DFT results

compound; symmetry; case; method; remark; result
CH3CH2CH3* on Si-terminated IrSi(011) (setting with b < a < c); -; -; detailed balance with unit sticking on optB88-vdW//rev-vdW-DF2; the same calculation in rev-vdW-DF2 missed its lab check on binding energies; "log10 of the thermal desorption rate constant k_des in s⁻¹ at 200 °C 10.9; log10 of the thermal desorption rate constant k_des in s⁻¹ at 300 °C 11.6; log10 of the thermal desorption rate constant k_des in s⁻¹ at 400 °C 12.0"
ionizing electron–Ta(SiCl3)Cl4 collision producing TaCl4 + SiCl3⁺ + 2e in the gas phase; -; -; B2GP-PLYP-D3(BJ)//ωB97X-D3(BJ); not checked against measurements; Eth (thermochemical, 0 K) 10.03 eV
gaseous SnCl(PMe3); -; name: chloro(trimethylphosphine)tin; ωB97M-V//ωB97X-D3(BJ); not checked against measurements; adiabatic ionisation energy 5.92 eV
amorphous indium zinc oxide with an atomic In:Zn ratio of 1:5; -; "In atom (bonded to 4 O; to 5 O without the defect; 2.10 Å from the defect) at an O vacancy holding two H (charge +2; as one H on metal and a hydroxyl; the missing O was bonded to 3 In; nearest metals In at 2.1 Å, In at 2.2 Å, In at 2.9 Å, Zn at 3.5 Å and In at 3.6 Å)"; r²SCAN; "such values missed their lab check, which had only other elements; a learned potential made the glass"; "¹¹⁵In quadrupolar coupling constant C_Q -426 MHz; asymmetry ηQ of the quadrupole coupling tensor 0.85"
formation of surface-bound Al(N(CH3)2)F and N(CH3)2 species from adsorbed Al(N(CH3)2)2F on the (110) face of RhAl terminated by aluminum and rhodium; -; -; rev-vdW-DF2; this method puts whole depositions too far uphill; ΔrE for separately adsorbed species 0.20 eV
splitting of CH3C(O)NC* into co-products CH3CO* and CN* on the (111) face of iridium; -; -; RPBE//rev-vdW-DF2; -; transition-state energy relative to the adsorbed reactant 1.35 eV
(010)-oriented 180° domain boundary in polar orthorhombic HfO2, space group Pca2_1; -; 0% a-axis and -1.5% b-axis strain transverse to the polar axis, tetragonal pattern maintained, polar layers in registry; LDA on r2SCAN+rVV10 geometries; not checked against measurements; "γDW 486.9 mJ/m²; barrier for the whole wall to move one step, with oxygen staying in its cation tetrahedron 61.7 mJ/m²"
2H-molybdenum(IV) selenide; P6_3/mmc, no. 194; boron interstitial defect (B_i), Δμi = 0 for all elements, relative to the elemental phases; HSE06; "a lower state may be missing; not checked against measurements"; "E_form (EF at midgap) 2.56 eV; most stable charge state with the Fermi level at midgap -1 e; defect formation energy of the +1 charge state for EF at the valence band edge 2.15 eV; defect formation energy of the 0 charge state for EF at the valence band edge 2.57 eV; defect formation energy of the -1 charge state for EF at the valence band edge 3.26 eV"
AlAs4In3; P-43m, no. 215; indium-site molybdenum (Mo_In), chemically ordered alloy; r2SCAN+rVV10 with HSE06 band edges; a further charge may be stable; "most positive thermodynamically stable charge state 1 e; lowest thermodynamically stable charge state 0.00 e"
4H-SiC; P63mc; B on Si's site next to interstitial O, 4H polytype, charge -1, on the Si site with 4 C at 1.89 to 1.90 Å, atom: C with 1 O at 1.42 Å and 3 Si at 1.85 to 1.86 Å, 1.4 Å from the defect; r2SCAN ΔSCF; such values missed their lab check; "C 1s XPS chemical shift vs. the equivalent site in the defect-free crystal 0.55 eV; C 1s binding energy minus its site-averaged value in the defect-free lattice 0.58 eV; initial-state component of the carbon 1s XPS chemical shift, referenced to the same crystallographic site in the defect-free host 0.38 eV; final-state relaxation contribution to the C 1s BE shift from the perfect-lattice value at the same site 0.17 eV"
a regular O atom near the interface of amorphous Al2O3 on bixbyite In2O3(001); -; 5.1 Å into the amorphous Al2O3 from interface 2, total charge +1, reaction: O-H → H on another O, sought towards the channel's middle; r²SCAN; "one path at one site in one model; the reactants have a lower arrangement; only H's modes are counted; not checked against measurements"; "ΔE_ZPE‡ (forward, H) -0.142 eV; ΔE_ZPE‡ (forward, D) -0.100 eV; change in reverse barrier height due to zero-point energy, H case -0.133 eV; zero-point contribution to the barrier of the back reaction with deuterium -0.094 eV; ΔZPE of reaction for H -0.008 eV; ΔZPE of reaction for D -0.006 eV"
an adlayer of atomic N on Si-terminated NbSi2(10-12); -; 1.53 nm² cell; RPBE//rev-vdW-DF2; "not checked against measurements; the surface itself rearranges; at best metastable in rev-vdW-DF2"; mean reaction energy per adsorbate for forming the adlayer from N2(g), at 12.4 nm⁻² -0.34 eV
neutral O atom interacting with a neutral Mn atom in vacuum; -; pair energy minus the sum of the isolated-atom energies, lowest state found; scalar-relativistic r2SCAN; not checked against measurements; "interaction energy at a separation of 0.4 Å 831.9 eV; interaction energy at a separation of 0.45 Å 597.0 eV; interaction energy at a separation of 0.5 Å 423.4 eV; interaction energy at a separation of 0.6 Å 214.9 eV; interaction energy at a separation of 0.7 Å 113.6 eV; interaction energy at a separation of 0.8 Å 62.56 eV"
gaseous boron tribromide (BBr3); -; "Br atom (bonded to B; one of 3 alike), molecule in isolation"; HSE06 ΔSCF on r2SCAN+rVV10 geometries; -; "Br 3d5/2 binding energy (referenced to the vacuum level, calibrated to one measured line) 76.73 eV; Br 3d5/2 XPS chemical shift referenced to the Br atom bonded to H in the free HBr molecule -0.63 eV"
the transition state of the gas-phase ligand exchange Si(CH3)4 + Si2H6 → SiH(CH3)3 + CH3SiH2SiH3; -; singlet path; ωB97X-D3(BJ); -; "d(Si–C) of the breaking bond 2.18 Å; Mayer bond order (MBO) of the Si–C bond being broken 0.51; d(Si–H) of the breaking bond 1.64 Å; Mayer bond order (MBO) of the Si–H bond being broken 0.43; length of the forming Si–H bond 1.74 Å; Mayer bond order (MBO) of the Si–H bond being formed 0.39"
O-site Cl dopant in low-density a-InGaZnO4 (5.53 g/cc); -; O site with original O–In bond lengths of 2.14, 2.18, 2.25 and 2.26 Å, EF at the CBM, referenced to ½Cl2 and ½O2; DD-PBE0; "a learned potential made the glass; not checked against measurements; one site in one model; the ion has left its site, so it's more like an interstitial near a neutral vacancy"; energy required to form the defect in charge state -1 1.28 eV